Calculated properties

formula; space group; functional; remark; result
monoclinic MoVNb3C5; Cm; MS0; doubtful: it includes the strain energy of another functional's geometry; formation energy per atom -0.3 eV atom⁻¹
NaAc2FeSe6; Fm-3m; HSE06; -; magnetization M 0.3 μB per atom
tetragonal SnPtRhSc; I-4m2; PBEsol; doubtful: the average over energy may be far from the value at the Fermi level itself, and can even change the other way; DOS within ~0.2 eV of EF 0.374 states/eV per atom
Si5CSn4; R3m; r2SCAN; -; "length of lattice vector a 4.040 Å; lattice constant c 49.86 Å; mass density 4.435 g/cc; average nearest-neighbor distance 2.407 Å; shortest bond length from Sn to its first coordination sphere 2.211 Å; d_max from Sn to its first coordination shell 2.605 Å"